{"formula": "intermetallic NiPdCu₂", "sg": "P4/mmm", "xc": "DFT (r2SCAN)", "abs. cross section per particle volume (small sphere in water, 400–700 nm) [μm²/μm³]": 19, "abs. cross section per particle volume (small sphere in water, 700–1350 nm) [μm²/μm³]": 3.7}
{"formula": "Cs2VSe2S", "sg": "C2/m", "xc": "r²SCAN+rVV10 shifted to the HSE06 gap", "computed E_onset − Eg [eV]": 0.14, "direct absorption onset at α = 10 μm⁻¹ [eV]": 3.21, "α_direct at λ = 589 nm [per μm]": 0.00, "ideal solar cell efficiency η (thickness L = 0.5 μm, direct absorption) [%]": 11.2}
{"formula": "V6WMo2", "sg": "Fmmm", "xc": "DFT (r2SCAN)", "bare intraband plasma frequency ħω_p [eV]": 6.92, "minimum principal-axis bare plasma energy ħω_p,min [eV]": 6.35, "lowest plasmon energy [eV]": 10.92, "negative of the ratio of the real to the imaginary part of the permittivity at 633 nm": 0.04, "total solar absorptance of an opaque surface [%]": 35, "visible light transmittance of a 10 nm film [%]": 17}
{"formula": "intermetallic Ti₂Ni₃Zn₂", "sg": "R3̄m", "xc": "DFT (r2SCAN)", "site-projected magnetic moment of Ti [Bohr magnetons]": 0.12}
{"formula": "V₁₂Ga₃Sb (vanadium gallium antimonide)", "sg": "Pmmm", "xc": "DFT (r2SCAN)", "DOS at the Fermi level (SOC included) [per eV per atom]": 0.97}
{"formula": "Ba2RhRuO6", "sg": "C2/m", "xc": "DFT (r2SCAN)", "shortest Ru–O bond length [Å]": 1.96, "shortest Rh–O bond length [Å]": 2.03, "shortest Ba–O bond length [Å]": 2.65}
{"formula": "intermetallic Sr₃AgSn₃", "sg": "C2/m", "xc": "DFT (r2SCAN)", "shortest Ag–Sn bond length [Å]": 2.86, "Sn–Sn nearest-neighbor distance [Å]": 2.92, "shortest Sr–Sn bond length [Å]": 3.41}
{"formula": "Sc₃Ge₂ (scandium germanide)", "sg": "P4/mbm", "xc": "DFT (r2SCAN)", "average Bader volume per Sc atom [Å^3]": 14.2, "average Bader volume per Ge atom [Å^3]": 28.8}
{"formula": "Sr₂Cu(HSeO₃)₂(SeO₃)₂", "sg": "P1̄", "xc": "r²SCAN+U", "shortest H–O bond length [Å]": 0.99, "shortest Se–O bond length [Å]": 1.66, "shortest Cu–O bond length [Å]": 1.94, "shortest Sr–O bond length [Å]": 2.56}
{"formula": "Na₆Sn₂Se₇ (sodium tin selenide)", "sg": "C2/c", "case": "Mössbauer signal from 119Sn nuclei", "xc": "r²SCAN+rVV10", "δ(Sn) relative to CaSnO₃ or SnO₂ [mm/s]": 1.49, "quadrupolar splitting for Sn [mm/s]": -0.65, "principal EFG component Vzz at the Sn site [×10²¹ V/m²]": 7.75, "asymmetry parameter of the electric field gradient at Sn": 0.16}
{"formula": "BaV2MoO8", "sg": "C2/m", "xc": "r²SCAN+U", "me*[010] [m_e]": 6.0, "electron effective mass along a direction 2° from [100] [m_e]": 24}
{"formula": "intermetallic LaNiRhIn", "sg": "Pmma", "xc": "DFT (r2SCAN)", "stiffness coefficient c11 [GPa]": 154, "stiffness coefficient c12 [GPa]": 58.8, "stiffness coefficient c13 [GPa]": 36.5, "stiffness coefficient c22 [GPa]": 159, "stiffness coefficient c23 [GPa]": 64.4, "stiffness coefficient c33 [GPa]": 127}